First-principles data

Crystal; System; Theory; Remark; Final-state term of ΔE_B(N 1s) relative to the substrate peak [eV]
AlN(0001), with NH2 on three in four of the top Al atoms and NH3 on the rest; "surface N atom (bonded to H, N and Al; accepting 2 H bonds from N, donating an H bond to N; level with the adsorbate-free surface's top heavy atom) beside reacted XeF2 (split into Xe (with no bond to the surface), F (with no bond to the surface) and F (on Al)), coverage 1.00 per nm²"; r²SCAN ΔSCF on r²SCAN+rVV10 geometries; "its lab check passed, but had no case like this; the slab has an unscreened polarization field; other products may be lower"; 0.82